Computed values

CaPd₄P₂ (0 0 1) surface (P4₂/mnm, no. 136), 7.4 Å thick film; r2SCAN; mean nearest-neighbour distance: 2.454 Å; extent of the slab's atomic coordinates along the surface normal: 5.725 Å; minimum interatomic distance: 2.349 Å
IrRh₃ (1 0 0) surface (I4/mmm, no. 139), 3.8 Å thick film; r2SCAN; mean nearest-neighbour distance: 2.536 Å; extent of the slab's atomic coordinates along the surface normal: 2.186 Å; minimum interatomic distance: 2.512 Å
CrAl, (110) surface slab, around 11 angstroms thick, outermost aluminum swapped out for indium; PBEsol (remark: doubtful); mean nearest-neighbour distance: 2.403 Å; height difference Δz between the highest and lowest atoms: 10.71 Å; nearest-neighbour separation between a substitutional atom and the host film: 2.645 Å
hexagonal gadolinium sesquioxide (11-20) surface, 3.7 Å thick film; PBEsol; mean nearest-neighbour distance: 2.132 Å; extent of the slab's atomic coordinates along the surface normal: 2.020 Å; minimum interatomic distance: 2.107 Å